formula; symmetry; system; functional; remark; result
Sc4GeTe3; Pm-3m; +2% biaxial strain in the (001) plane; WC; -; "mean density of states in a window of roughly ±0.2 eV centred on E_F 0.479 states/eV per atom; total energy per atom referenced to zero strain 10.49 meV per atom; mean in-plane stress σ_∥ (positive = tensile) 3.293 GPa"
CsGaCl3; Pm-3m, No. 221; initialized in Pm-3m symmetry; PBEsol; -; B_0 36 GPa
RuPtCuAl; F-43m, No. 216; -; HSE06; doubtful; E_form -0.25 eV atom⁻¹
A15 V3Ga; Pm-3n, No. 223; FM; PBEsol; doubtful; "largest local spin magnetic moment μ_spin 0.001 Bohr magnetons; spin polarization P close to the Fermi level -1.94 %"